Simulation summary

MACE-MPA-0 (machine-learned potential) predicts that rhombohedral TiAlCu$_3$ [R3m] has a heat of formation of -0.1 eV/atom.
DFT (PBEsol) predicts that rhombohedral ordered RhAsTe$_{0.75}$Se$_{0.25}$ [R3] has a heat of formation of -0.5 eV/atom.
PET-MAD-S 1.6 (machine-learned potential) gives orthorhombic ordered AgTe$_{0.5}$S$_{0.5}$ [Cmc2$_1$] a heat of formation of -0.1 eV/atom.
DFT (PBEsol) gives cubic PdTl$_2$Cl$_6$ [Fm-3m] a heat of formation of -0.8 eV/atom.
PET-MAD-S 1.6 (machine-learned potential) gives monoclinic ordered HfSe$_{0.75}$S$_{0.25}$Te [Cm] (remark: doubtful: it includes the strain energy of another functional's geometry) a heat of formation of -1.3 eV/atom.
DFT (r2SCAN) predicts that monoclinic ordered Mo$_{0.5}$W$_{1.5}$S$_3$ [Pm] has a heat of formation of -0.7 eV/atom.
DFT (PBEsol) predicts that cryolite-type Na$_3$ScF$_6$ has a heat of formation of -3.3 eV/atom.
PET-OMat-S (machine-learned potential) gives cubic CeY$_3$Ag$_8$In$_4$ [Pm-3m] a heat of formation of -0.4 eV/atom.
DFT (PBEsol) gives PbSnSSe [Cm] a heat of formation of -0.5 eV/atom.
DFT-LDA gives Zr2TaSi2 [P4/mbm] a heat of formation of -0.9 eV/atom.
hybrid DFT (HSE06) predicts that Zr3CoAl3Sn2 [P-62m] (remark: doubtful: it includes the strain energy of another functional's geometry) has a heat of formation of -0.5 eV/atom.
hybrid DFT (HSE06) gives Cs4Au2AsP [Amm2] a heat of formation of -0.5 eV/atom.
DFT-LDA gives trigonal ScU$_3$Re$_8$ [P3m1] (remark: doubtful: it includes the strain energy of another functional's geometry) a heat of formation of 0.1 eV/atom.
SOGGA predicts that trigonal Y$_2$ScN$_3$ [P-3m1] (remark: doubtful: it includes the strain energy of another functional's geometry) has a heat of formation of -1.9 eV/atom.
r²SCAN+rVV10 gives HfPtNiZn [F-43m] a heat of formation of -0.7 eV/atom.
DFT-LDA gives trigonal MgNi$_5$Te$_6$ [P-31m] (remark: doubtful: it includes the strain energy of another functional's geometry) a heat of formation of -0.2 eV/atom.